DFT results

Calculations on Cd2MgO5Zn2 (C2221, no. 20) with optB88-vdW (remark: doubtful: it includes the strain energy of another functional's geometry) yield an energy relative to the I-4m2 ordering of -5.476 meV per atom.
Calculations on CdCsLiSe2 (Cm, no. 8) with HSE06 hybrid DFT yield an energy relative to the I-4m2 ordering of 19.42 meV per atom.
With r2SCAN meta-GGA, we obtain for As5BGa2In2 (Imm2, no. 44) (Imm2 order with 20% unlike pairs) an energy relative to the I-4m2 ordering of -4.008 meV per atom.
With OFR2, we obtain for FeIrLaSi2 (C2, no. 5) (remark: doubtful: it includes the strain energy of another functional's geometry) an energy relative to the I-4m2 ordering of -1.518 meV per atom.